Computed values

| compound | symmetry | system | functional | remark | result | expt. |
|---|---|---|---|---|---|---|
| monoclinic copper zirconium sulfide Cu2ZrS3 | C2/m | - | PBEsol | - | formation enthalpy -0.92 eV/atom | - |
| tetragonal Sr-Zr-Pt compound SrZrPt2(110) surface | P4/mmm | d_slab = 12.0 Å | HISS | - | DOS near EF (about ±0.2 eV) 0.491 states/eV per atom | - |
| tetragonal W-Cr compound WCr2(001) surface | I4/mmm | d_slab = 13.2 Å | PET-OMat-S (machine-learned potential) | - | specific surface energy 3.14 J m⁻² | - |
| La2Sb | Pnma | (001) surface, 10.5 Å film | HSE12 | doubtful: it includes the strain energy of another functional's geometry | specific surface energy 0.84 J m⁻² | - |
| tetragonal GeS2 | P42/nmc | - | DD-r²SCANH | - | calculated largest energy gap near the Fermi level 2.680 eV; calculated HOMO-LUMO gap 2.680 eV | GeS2 (amorphous, glass): optical gap 3.2 eV (approximate) |
| Pt6CuSb | P4/mmm | Rh substituting for Pt (next to 4 Cu and 8 Pt), 1 in 24 | SOGGA | - | DOS near EF (about ±0.4 eV) 0.770 states/eV per atom | - |
| orthorhombic Cd3HgS3Se | Amm2 | neutral Hg on the Se site, 32-atom supercell, elemental reference states | LDA | doubtful: it includes the strain energy of another functional's geometry | E_f 3.17 eV | - |
| hexagonal Au-Cu compound Au5Cu(10-10) surface | P-62m | d_slab = 8.5 Å | HSE06 | - | work function 4.90 eV | - |
| hexagonal Y-Cu-Al compound YCuAl | P-62m | neutral vacant Al site, simulation box of 27 atoms | HSE06 | - | DOS near EF (about ±0.4 eV) 0.446 states/eV per atom | - |
| tetragonal Mg-Ti-Pd compound Mg2TiPd9 | P4/mmm | substitutional W impurity at the Ti site, 1 in every 4 substituted | optB86b-vdW | - | DOS near EF (about ±0.4 eV) 0.802 states/eV per atom | - |
| orthorhombic Ca-Pd-In compound CaPdIn2(001) surface | Cmcm | d_slab = 11.6 Å | HSE06 | - | work function 4.05 eV | - |
| tetragonal ytterbium chromium silicide YbCr2Si2(100) surface | I4/mmm | d_slab = 5.6 Å | PBEsol | doubtful | work function 4.02 eV | - |
| cubic BaO6SrTaZr | F-43m | - | HSE06 | - | volume per atom 13.9 A^3/atom | - |
| orthorhombic cesium palladium telluride Cs2PdTe2 | Immm | - | r²SCAN+rVV10 | - | volume per atom 37.8 A^3/atom | - |
| monoclinic lanthanum platinum boride LaPt3B | Pm | neutral B on the Pt site (12-fold site), simulation box of 30 atoms | HSE06 | - | DOS near EF (about ±0.4 eV) 0.239 states/eV per atom | - |
| PtN2O2 | R-3m | Au substituting for Pt, 1 in 7 | DD-RSH-CAM | doubtful | calculated largest energy gap near the Fermi level 2.208 eV | - |
| orthorhombic As6Ga7InP2 | Cmm2 | neutral As on the Ga site (site 1 of 5), 32-atom supercell, elemental reference states | WC | doubtful: it includes the strain energy of another functional's geometry | E_f 2.16 eV | - |
| cubic Ni-Al compound NiAl12 | Im-3 | - | MACE-MPA-0 (machine-learned potential) | - | volume per atom 16.1 A^3/atom | - |
| monoclinic barium yttrium fluoride BaYF5 | C2/c | substitutional Eu impurity at the Y site, 1 in every 4 substituted | PBEsol | - | total magnetic moment per cell 6 μ_B; largest local spin magnetic moment μ_spin 5.948 μ_B | - |
| La3CSb | P63/mmc | (10-10) surface, 12.1 Å film | r²SCAN+SOC | - | specific surface energy 0.58 J m⁻² | - |
| tetragonal Ti-Ta-Cu compound Ti3TaCu2 | P4/mmm | - | r2SCAN | doubtful: this method may have relaxed the cell to another structure than the given one | DOS near EF (about ±0.4 eV) 1.103 states/eV per atom; Hill shear modulus 28.02 GPa; aggregate Young's modulus Y (VRH) 78.95 GPa; stiffness matrix element C11 184.2 GPa; stiffness matrix element C12 102.0 GPa; stiffness matrix element C13 145.6 GPa | - |
| monoclinic strontium vanadium oxide SrV3O8(100) surface | C2/m | d_slab = 4.3 Å | r2SCAN | - | specific surface energy 1.59 J m⁻² | - |
| tetragonal Cr-Fe-Pt compound CrFePt6 | P4/mmm | - | r2SCAN | - | volume per atom 14.8 A^3/atom | - |
| tetragonal Rh-Ni-Cu compound RhNi4Cu4(100) surface | I4/mmm | d_slab = 7.6 Å | HSE06 | - | calculated VBM–CBM gap 0.00 eV | - |
| HfZr2N | Immm | neutral N vacancy, 36-atom cell, from the pure elements | r2SCAN | - | E_f 4.60 eV | - |
| monoclinic AsS5Zr4 | C2/m | - | HSE06 | doubtful: it includes the strain energy of another functional's geometry | formation enthalpy -1.63 eV/atom | - |
| monoclinic I3NbSe | C2/c | substitutional P impurity at the Se site, 1 in every 8 substituted | HISS | - | calculated largest energy gap near the Fermi level 1.351 eV; calculated HOMO-LUMO gap 1.351 eV; total magnetic moment per cell 1 μ_B; largest local spin magnetic moment μ_spin 0.400 μ_B | - |
| MgHf2O5 | Cmcm | (001) surface, 10.4 Å film | HSE06@PBE | - | E_vac − E_CBM 1.50 eV | - |
| orthorhombic Cd2Hg2SSe3 | Amm2 | - | Stillinger-Weber (force field) | - | K0 55 GPa | - |
| orthorhombic titanium cobalt nickel silicide TiCo2NiSi2(100) surface | Pmn21 | d_slab = 3.6 Å | PBEsol+DMFT | - | largest persistent d-electron local moment in the paramagnet 0.127 μ_B; highest instantaneous on-site magnetic moment of the d electrons 1.595 μ_B | - |
| Y8CoAgAu | Cm | - | PET-OMat-S (machine-learned potential) | - | K0 51 GPa | - |
| Hf3Ta4TiSi4 | Amm2 | - | BEEF-vdW | - | formation enthalpy -0.64 eV/atom | - |